DFT results

Task: estimate the HISS result for an N dangling bond (backed by two Si) with Se in place of the N near the interface of nitrided SiO2 on Si(110) (located in Si, interface 2 at a distance of 0.2 Å) (remark: one site in one model; the defect moves or rebonds away from this site; not checked against measurements).
Answer: passivation reaction energy (negative if exothermic) exchanging atoms with trigonal Se and N2 molecules (Fermi level at mid-gap of Si) 0.78 eV